First-principles data

Formula	Functional	Remark	Result
a single Ge adatom on Ag(100)	transition-state theory on RPBE with r2SCAN+rVV10's prefactor	the same calculation in r2SCAN+rVV10 missed its lab check on barriers	rate constant k_hop(25 °C) per path, easiest direction 19 s⁻¹; rate constant k_hop(100 °C) per path, easiest direction 3500 s⁻¹; rate constant k_hop(250 °C) per path, easiest direction 1.3e+06 s⁻¹; rate constant k_hop(400 °C) per path, easiest direction 3.4e+07 s⁻¹
one Co adatom on the Rh(111) surface biaxially compressed by 1.5%	transition-state theory on PBEsol	not checked against measurements; only a scale, as the barrier is under 3 kT	rate constant k_hop(400 °C) per path, easiest direction 1.5e+11 s⁻¹
W adatom on Hf(0001)	transition-state theory on RPBE with PBEsol's prefactor	the same calculation in r2SCAN+rVV10 missed its lab check on barriers; the program warned about an electronic state; functionals disagree on its spin; the slab's magnetism may be an artefact	rate constant k_hop(25 °C) per path, easiest direction 1.4e+10 s⁻¹; rate constant k_hop(100 °C) per path, easiest direction 3.7e+10 s⁻¹
Rh adatom on Au(111)	transition-state theory on PBEsol with r2SCAN+rVV10's prefactor	the same calculation in r2SCAN+rVV10 missed its lab check on barriers; functionals disagree on its spin	rate constant k_hop(25 °C) per path, easiest direction 9.4e+09 s⁻¹; rate constant k_hop(100 °C) per path, easiest direction 2.9e+10 s⁻¹; rate constant k_hop(250 °C) per path, easiest direction 1e+11 s⁻¹
a single Ge adatom on bare GaN(10-10)	transition-state theory on rev-vdW-DF2 with r2SCAN+rVV10's prefactor	the same calculation in r2SCAN+rVV10 missed its lab check on barriers; the adatom is metastable, as it's lower once it enters or rearranges the surface; assumes that the spin changes freely along the path	rate constant k_hop(25 °C) per path, easiest direction 45000 s⁻¹; rate constant k_hop(100 °C) per path, easiest direction 1.8e+06 s⁻¹; rate constant k_hop(250 °C) per path, easiest direction 1.2e+08 s⁻¹; rate constant k_hop(400 °C) per path, easiest direction 1.3e+09 s⁻¹
a single Co adatom on Cu(111) with a quarter monolayer of O	transition-state theory on RPBE with r2SCAN+rVV10's prefactor	not checked against measurements; the search for paths was incomplete; the adatom is metastable, as it's lower once it enters or rearranges the surface; the added element's arrangement is assumed	rate constant k_hop(25 °C) per path, easiest direction 450 s⁻¹; rate constant k_hop(100 °C) per path, easiest direction 47000 s⁻¹; rate constant k_hop(250 °C) per path, easiest direction 9.4e+06 s⁻¹; rate constant k_hop(400 °C) per path, easiest direction 1.8e+08 s⁻¹
single Pt adatom on 1L-MoSe2	transition-state theory on r2SCAN+rVV10	this method missed its lab check on barriers	rate constant k_hop(25 °C) per path, easiest direction 18 s⁻¹; rate constant k_hop(100 °C) per path, easiest direction 3600 s⁻¹; rate constant k_hop(250 °C) per path, easiest direction 1.5e+06 s⁻¹; rate constant k_hop(400 °C) per path, easiest direction 4.2e+07 s⁻¹
isolated Ta adatom on a 1T-ZrS2 monolayer	transition-state theory on HSE06//r2SCAN+rVV10 with r2SCAN+rVV10's prefactor	the same calculation in r2SCAN+rVV10 missed its lab check on barriers; the program warned about an electronic state; may depend on the cell and k-mesh	rate constant k_hop(25 °C) per path, easiest direction 1.4e-09 s⁻¹; rate constant k_hop(100 °C) per path, easiest direction 2.9e-05 s⁻¹; rate constant k_hop(250 °C) per path, easiest direction 2.4 s⁻¹; rate constant k_hop(400 °C) per path, easiest direction 1300 s⁻¹
isolated Ni adatom on monolayer MoS2 under 3% biaxial tensile strain	transition-state theory on HSE06//r2SCAN+rVV10 with r2SCAN+rVV10's prefactor	the same calculation in r2SCAN+rVV10 missed its lab check on barriers	rate constant k_hop(25 °C) per path, easiest direction 8.3 s⁻¹; rate constant k_hop(100 °C) per path, easiest direction 1900 s⁻¹; rate constant k_hop(250 °C) per path, easiest direction 940000 s⁻¹; rate constant k_hop(400 °C) per path, easiest direction 2.9e+07 s⁻¹
a single Al adatom on Al(111) with Mo in a quarter of its top layer	transition-state theory on RPBE with PBEsol's prefactor	not checked against measurements; the added element's arrangement is assumed	rate constant k_hop(25 °C) per path, easiest direction 60000 s⁻¹; rate constant k_hop(100 °C) per path, easiest direction 2.2e+06 s⁻¹; rate constant k_hop(250 °C) per path, easiest direction 1.3e+08 s⁻¹; rate constant k_hop(400 °C) per path, easiest direction 1.2e+09 s⁻¹
single Co adatom on the Ta_0.75W_0.25 top layer of Ta(110)	transition-state theory on RPBE with r2SCAN+rVV10's prefactor	not checked against measurements; functionals disagree on its spin; the added element's arrangement is assumed	rate constant k_hop(25 °C) per path, easiest direction 0.26 s⁻¹; rate constant k_hop(100 °C) per path, easiest direction 110 s⁻¹; rate constant k_hop(250 °C) per path, easiest direction 110000 s⁻¹; rate constant k_hop(400 °C) per path, easiest direction 4.9e+06 s⁻¹
lone Pt adatom on F/Si(111) with every first-layer Si atom bearing one F	transition-state theory on rev-vdW-DF2 with r2SCAN+rVV10's prefactor	the same calculation in r2SCAN+rVV10 missed its lab check on barriers; the adatom is metastable, as it's lower once it enters or rearranges the surface; it lies within the top layers, so is no ordinary adatom; the saddle lies beneath the surface; an idealized termination	rate constant k_hop(25 °C) per path, easiest direction 200000 s⁻¹; rate constant k_hop(100 °C) per path, easiest direction 5.3e+06 s⁻¹; rate constant k_hop(250 °C) per path, easiest direction 2.2e+08 s⁻¹; rate constant k_hop(400 °C) per path, easiest direction 1.8e+09 s⁻¹